First-principles data

| Formula | Symmetry | Functional | Result |
|---|---|---|---|
| Cs4PbNp3O12 | Im-3m, #229 | r²SCAN | ΔHf -2.62 eV per atom |
| Ca2(O2)F2 | C2/m, #12 | r²SCAN | conduction-band effective mass 1.50 mₑ |
| Hf2TiAu | P4/mmm, #123 | r²SCAN | Hf 5d PDOS at EF (states/eV/Hf atom) 0.99; Ti 3d PDOS at EF (states/eV/Ti atom) 0.82; Au 5d PDOS at EF (states/eV/Au atom) 0.061 |
| Rh2IrSe6 | C2/m, #12 | r²SCAN | shortest Rh–Se bond length 2.45 Å; shortest Ir–Se bond length 2.49 Å |